When RhLiRb2Br6(10-10) (space group P-3m1) (slab thickness = 18.9 Å) is calculated with HSE12s+SOC, the E_vac − E_VBM is 6.51 eV.
We ran r²SCAN on Zn incorporated on the Cu sublattice (Zn_Cu) in CuSbF6 (space group P-31c) (1/6 substitution) and found that its electronic density of states near the Fermi level (within about 0.4 eV) is 0.149 states/eV per atom.
We ran HSE12 on CrSbS3(001) (space group Pnma) (slab thickness = 6.3 Å) and found that its E_vac − E_VBM is 5.94 eV.
When AlCuAg(100) (space group P2_1/m) (slab thickness = 8.2 Å) is calculated with SOGGA, the calculated energy band gap is 0.00 eV.
When CuCsSe(100) (space group Cmcm) (slab thickness = 8.2 Å) is calculated with PBEsol, the E_vac − E_VBM is 2.80 eV.
When P incorporated on the Te sublattice (P_Te) (site 3 of 3) in a sheet of Sb4STe5 (1/10 substitution) is calculated with HSE06 (remark: doubtful), the substitution energy is 1.09 eV.
We ran HSEsol on Pd8Ca3Ba (space group P3m1) and found that its electronic density of states near the Fermi level (within about 0.4 eV) is 0.231 states/eV per atom.
We ran vdW-DF3-opt1 on As incorporated on the Si sublattice (As_Si) (next to 1 Fe, 7 Hf and 1 Si) in FeHf2Si2 (space group C2/m) (1/12 substitution) and found that its electronic density of states near the Fermi level (within about 0.4 eV) is 0.568 states/eV per atom.
We ran HSE06 on Co2FeCr3Y2C2 (space group Fmmm) (remark: not the ground state; doubtful: the cell isn't fully relaxed) and found that its mean atomic volume is 14.0 Å³ per atom.
When the (100) surface of MgAuCu2 (space group I4/mmm) (5.8 Å film) is calculated with HSEsol+SOC, the electronic density of states near the Fermi level (within about 0.2 eV) is 0.279 states/eV per atom.
We ran HSE06 on Zn2Cd2S3Se (space group R3m) and found that its mean atomic volume is 23.5 Å³ per atom.
When a neutral Ru monovacancy (V_Ru) (site 1 of 2) in Al6Rh2CoRu3 (space group Cmmm) (relative to the pure elements, supercell of 36 atoms) is calculated with r2SCAN+rVV10 (remark: doubtful: it includes the strain energy of another functional's geometry), the defect formation enthalpy ΔH_f is 1.99 eV.